Task: estimate the rev-vdW-DF2//r2SCAN+rVV10 result for a rearranged form of amorphous Al2O3 with OH, after replacing 3.6 OH per nm² by Cl (1.11 nm² cell) (remark: a rebuilt layer, which a real surface needn't reach; one patch of a glass that a learned potential made).
Answer: change in vacuum level on surface modification, aligned to the potential in the slab interior 2.25 eV

Q: What does PBEsol ΔSCF on r2SCAN+rVV10 geometries give for a C atom (bonded to H, C and N, and to O of the surface) of intact adsorbed pyrrole on p(2×2)-O/Ir(111) (0.25 ML, fcc hollow) (coverage = 0.98/nm2) (remark: its lab check passed, but had no case like this; a bond of the surface opens)?
A: The C 1s binding energy (referenced to the Fermi level, calibrated to one measured line) is 286.43 eV.

Q: What does ωB97M-V/SMD//B3LYP-D4 give for the Si-O bond-breaking step in wet etching of SiO2 (modeled by the Si(OH)2F-OSi(OH)3 cluster) by liquid water (associative reaction in pure water with 3 more waters included explicitly) (remark: this method missed its lab check)?
A: The ΔG(separated reactants → product complex) at 25 °C is 16.6 kJ mol⁻¹.

Task: estimate the r2SCAN meta-GGA result for NbRh in No. 123 (r2SCAN-optimized geometry) (remark: the lattice has imaginary phonons at 295 K in one or more functionals).
Answer: ⟨v_F⟩ 7.01 ×10⁵ m/s

Task: estimate the r2SCAN on r2SCAN+rVV10 geometries result for a free-standing (101) slab of tetragonal (P42/nmc) ZrO2 with 6 cation layers (indexed on a 3.6 × 3.6 × 5.2 Å cell, bare, doped with 1 Ti for Zr per 45 Å² cell, dopants in the middle layers) (remark: not checked against measurements).
Answer: energy of solution of rutile TiO2 with formation of monoclinic ZrO2 0.275 eV per Ti and magnitude of the dopant-induced change in the vacuum potential step across the slab 0.02 eV

Q: What does r2SCAN+rVV10 give for the band of the twist of BH2 bonded to Ge and Si (mixed with the wag of H bonded to B and Si; one mode per cell) at the reacting site after the step B2H6(g) → BH3* + BH3(g) (at the two atoms of one dimer (bare Si and bare Ge)) on otherwise H-passivated Si(001)-(2×1) surface (cell area 2.4 nm²) (remark: the product may have lower forms)?
A: The contrib. of named motion to band is 58 %.

Q: What does HSE06 at r2SCAN's lattice give for the nitrogen-germanium pair (N_O–Ge_Y) in cubic yttrium oxide in No. 206 (charge +4, C1 symmetry, local vibrational mode: the 3rd highest of 4 found about its light atoms) (remark: its lab check passed, but had no case like this)?
A: The harm. freq. is 693 1/cm.

Task: estimate the HSE06 on r2SCAN geometries result for a Zn atom (neighbours O at 1.85, 1.86 and 1.98 Å; nearest metal Zn at 2.89 Å; 4.55 Å from the defect) at an O vacancy (charge +1; the missing O was bonded to 1 Ga and 2 Zn; nearest metals Zn at 1.7 Å, Ga at 1.9 Å, Zn at 2.5 Å, Zn at 3.4 Å and Zn at 3.4 Å) in amorphous Ga-Zn oxide (Ga:Zn = 1:2) (remark: not checked against measurements; a learned potential made the glass; the isotropic part lacks core polarization; this form is never the stable one in HSE06).
Answer: ⁶⁷Zn isotropic hyperfine parameter A_iso 10.3 MHz, principal ⁶⁷Zn hyperfine coupling constant of smallest magnitude 9.8 MHz, ⁶⁷Zn hyperfine principal value (intermediate in magnitude) 10.0 MHz and principal ⁶⁷Zn HFCC (largest in magnitude) 11.2 MHz

Task: estimate the HSE06 ΔSCF result for an O atom (bonded to 3 Al at 1.76 to 1.95 Å; 2.7 Å into the amorphous Al2SiO5 from the interface at the Ga face (0001) of GaN) in a stack of Al2SiO5 on GaN(0001) (remark: atoms' shifts narrowly missed their lab check; one small model of the interface).
Answer: O 1s core-electron binding energy shift (ΔCEBE), with the a-Al2SiO5 interior average set to zero -1.13 eV

Q: What does HSE06 on r2SCAN+rVV10 geometries give for Al:HfO2 in the non-polar Pbcn phase, with Al on 6.25% of cation sites and compensating V_O on 1.56% of O sites (Hf30Al2O63 SQS supercell, one configuration, matched to the polar phase's (001) plane at -2% biaxial strain, own lowest-energy orientation) (remark: not checked against measurements)?
A: The energy referenced to the polar Pca21 film is -48.5 meV per formula unit.

Q: What does r2SCAN+rVV10 give for the reaction 1/2 Cl2(g) → Cl(surface) on Cl-covered Pt(110) at a coverage of 1.1 Cl atoms/nm², starting from the clean surface (0.87 nm² surface cell) (remark: this method missed its lab check; its electronic state is in doubt; r2SCAN+rVV10's magnetism here may be an artefact)?
A: The average reaction energy from zero to this coverage is -2.16 eV.

Task: estimate the r2SCAN-D4/SMD//B3LYP-D4 result for wet-chemical scission of the organosilicate low-k model compound Si(CH3)(OH)2–OSiH3 at its Si–O bond by F⁻ plus NH4⁺ in aqueous medium (microsolvated by 3 additional H2O, c(preassociated etchant) = 1 mol/L, associative path) (remark: this method missed its lab check).
Answer: activation free energy at 25 °C (largest rise from the reactants or any earlier minimum) 58.7 kJ mol⁻¹ and log10 of the Eyring rate constant per bond (s⁻¹) at 25 °C and 1 M preassociated etchant 2.5